First-principles data

## adsorbate-free Si(001)-(2×1) strained biaxially by +1.5% in the surface plane, neutral Ga atom on Si's site, 2.44 nm² cell
HSE06-D3(BJ)//r2SCAN+rVV10 results
remark: r2SCAN+rVV10 missed its lab check; a bare dimer is flat rather than buckled in some state; its electronic state is in doubt; may include the trapping of the dopant's carrier; on this stretched face a flat dimer may be lower
ΔE_seg (L9 → L1, surface layer), <0 favourable: -1.40 eV
E_seg, 9th → 2nd layer (negative if favorable): -0.84 eV
ΔE_seg (L9 → L3, trough site between dimer rows), <0 favourable: -0.50 eV
third-layer segregation energy under a dimer row, referenced to the ninth layer, negative if favourable: -0.73 eV
E(layer 4, between dimer rows) − E(layer 9): -0.44 eV
layer-9-to-layer-4 segregation energy, beneath-dimer-row position, negative values favour segregation: -0.23 eV

## clean Ge(001)-2×1, strained by −3.0% in its plane, neutral Al atom on Ge's site, 1.20 nm² cell
rev-vdW-DF2//r2SCAN+rVV10 results
remark: r2SCAN+rVV10 missed its lab check
ΔE_seg (L9 → L1, surface layer), <0 favourable: -0.21 eV
E_seg, 9th → 2nd layer (negative if favorable): -0.02 eV
ΔE_seg (L9 → L3, trough site between dimer rows), <0 favourable: -0.16 eV
third-layer segregation energy under a dimer row, referenced to the ninth layer, negative if favourable: -0.08 eV
E(layer 4, between dimer rows) − E(layer 9): -0.05 eV
layer-9-to-layer-4 segregation energy, beneath-dimer-row position, negative values favour segregation: 0.05 eV

## Si(001)-(2×1):H at an in-plane strain of +3.0%, neutral Bi atom on Si's site, 2.51 nm² cell
RPBE//r2SCAN+rVV10 results
remark: r2SCAN+rVV10 missed its lab check
ΔE_seg (L9 → L1, surface layer), <0 favourable: 0.23 eV
E_seg, 9th → 2nd layer (negative if favorable): -0.33 eV
ΔE_seg (L9 → L3, trough site between dimer rows), <0 favourable: -0.29 eV
third-layer segregation energy under a dimer row, referenced to the ninth layer, negative if favourable: 0.10 eV
E(layer 4, between dimer rows) − E(layer 9): -0.14 eV
layer-9-to-layer-4 segregation energy, beneath-dimer-row position, negative values favour segregation: 0.20 eV

## Si(001)-(2×1):H at an in-plane strain of +3.0%, neutral N atom on Si's site, 2.51 nm² cell
HSE06-D3(BJ)//r2SCAN+rVV10 results
remark: r2SCAN+rVV10 missed its lab check; includes a rearrangement of the surface; its electronic state is in doubt
ΔE_seg (L9 → L1, surface layer), <0 favourable: -0.93 eV

## Ge(001) surface with a 2×1 surface unit cell and Cl termination, neutral Se atom on Ge's site, 1.28 nm² cell
HSE06-D3(BJ)//r2SCAN+rVV10 results
remark: r2SCAN+rVV10 missed its lab check; includes a rearrangement of the surface; other bonds change too
ΔE_seg (L9 → L1, surface layer), <0 favourable: -1.34 eV

## clean 2×1-reconstructed diamond(001), neutral Sn atom on C's site, 1.01 nm² cell
rev-vdW-DF2//r2SCAN+rVV10 results
remark: r2SCAN+rVV10 missed its lab check; a structure isn't fully relaxed; includes a rearrangement of the surface; its electronic state is in doubt
ΔE_seg (L9 → L1, surface layer), <0 favourable: -12.60 eV

## adsorbate-free Si(001)-(2×1) strained biaxially by −1.5% in the surface plane, neutral S atom on Si's site, 2.29 nm² cell
r2SCAN+rVV10 results
remark: this method missed its lab check; may include the trapping of the dopant's carrier
ΔE_seg (L9 → L1, surface layer), <0 favourable: -3.18 eV
E_seg, 9th → 2nd layer (negative if favorable): -1.30 eV
ΔE_seg (L9 → L3, trough site between dimer rows), <0 favourable: -0.20 eV